DFT results

## CsNaMnH6 (space group F-43m)
WC results
effective mass of electrons: 2.72 m0

## Ga6AlP6Sb (space group R3m, #160)
GAM results
remark: doubtful: the gap is so narrow that the bands may be inverted
effective mass of electrons: 0.19 m0

## Mg2SeS (space group P-4m2, #115), -3% axial strain along [100] at fixed cross-section
PBEsol results
effective mass of electrons: 0.24 m0

## MgCd5SeTe5 (space group P3m1, #156)
r2SCAN results
effective mass of electrons: 0.11 m0

## CdSiO3 (space group P21/c), +2% uniaxial strain along [010]
HSE06 results
effective mass of electrons: 0.39 m0

## MgBeHg4S6 (space group Cm, #8)
r2SCAN results
effective mass of electrons: 0.15 m0

## NaAlSe2 (space group I-42d, #122), +0.8% uniaxial deformation along [110]
HSE06 results
effective mass of electrons: 0.23 m0

## C2H9N4O4P (space group Cc, #9)
HSE06+D3(BJ) results
remark: doubtful
effective mass of electrons: 2.96 m0